DFT results

crystal	symmetry	case	method	result
Y2O2Te	I4/mmm	+0.8% uniaxial strain along [100]	DFT (PBEsol)	total energy per atom referenced to zero strain 0.615 meV/atom; uniaxial normal stress (compression negative) 1.391 GPa
MgZnS2	P-4m2	+1% biaxial strain in the (001) plane	PET-OMat-S (machine-learned potential)	total energy per atom referenced to zero strain 0.945 meV/atom; mean in-plane normal stress in the tension-positive convention 0.699 GPa
CoNiGeSi3	R3m	+0.8% uniaxial strain along [0001]	SevenNet-l3i5 (machine-learned potential)	total energy per atom referenced to zero strain 0.272 meV/atom; uniaxial normal stress (compression negative) 0.793 GPa
Ga3BP4	P-4m2	+2.25% biaxial strain in the (001) plane, other dimensions held	DFT (PBEsol)	total energy per atom referenced to zero strain 11.97 meV/atom; mean in-plane normal stress in the tension-positive convention 4.580 GPa
Li3Tl2Br5	C2/m	+1% biaxial strain in the (001) plane, other dimensions held	DFT (PBEsol)	total energy per atom referenced to zero strain 0.848 meV/atom; mean in-plane normal stress in the tension-positive convention 0.497 GPa
ordered Sn0.5Si0.5O2	I-4	+4.5% biaxial strain in the (001) plane, other dimensions held	DFT (r2SCAN)	total energy per atom referenced to zero strain 7.325 meV/atom; mean in-plane normal stress in the tension-positive convention 1.694 GPa
CaO2	Pna2_1	-3% biaxial strain in the (001) plane, other dimensions held	DFT (r2SCAN)	total energy per atom referenced to zero strain 16.95 meV/atom; mean in-plane normal stress in the tension-positive convention -7.702 GPa
SiP	P-3m1	-1% biaxial strain in the (0001) plane	PET-OMat-S+D3(BJ) (machine-learned potential)	total energy per atom referenced to zero strain 2.294 meV/atom; mean in-plane normal stress in the tension-positive convention -1.960 GPa
SnPtS2Se2	P-3m1	+2% biaxial strain in the (0001) plane, other dimensions held	r2SCAN+D3(BJ)	total energy per atom referenced to zero strain 10.17 meV/atom; mean in-plane normal stress in the tension-positive convention 3.482 GPa
MgPb3Sn2Se6	P3m1	+1.8% shear strain between [11-20] and [1-100]	DFT (r2SCAN)	total energy per atom referenced to zero strain 0.738 meV/atom; shearing stress 0.482 GPa
27R-SiC	-	+1% uniaxial strain along [0001]	DFT (PBEsol)	total energy per atom referenced to zero strain 1.699 meV/atom; uniaxial normal stress (compression negative) 5.245 GPa
Al6N5P	P31m	-2.4% biaxial strain in the (0001) plane	LAK	total energy per atom referenced to zero strain 18.84 meV/atom; mean in-plane normal stress in the tension-positive convention -10.86 GPa
ordered Sn0.1Ge0.3Si0.6	Imm2	+3% biaxial strain in the (100) plane, other dimensions held	PET-MAD-S 1.6 (machine-learned potential)	total energy per atom referenced to zero strain 21.74 meV/atom; mean in-plane normal stress in the tension-positive convention 4.884 GPa
hexagonal LiO	P6_3/mmc	+3% shear strain between [0001] and [11-20]	DFT (PBEsol)	total energy per atom referenced to zero strain 0.844 meV/atom; shearing stress 1.129 GPa
LaInO3	P6_3/mmc	-1% uniaxial strain along [11-20]	vdW-DF3-opt1	total energy per atom referenced to zero strain 0.673 meV/atom; uniaxial normal stress (compression negative) -1.313 GPa
Ti2PtNiGe2	R3m	+2% uniaxial strain along [0001]	DFT (r2SCAN)	total energy per atom referenced to zero strain 4.606 meV/atom; uniaxial normal stress (compression negative) 4.525 GPa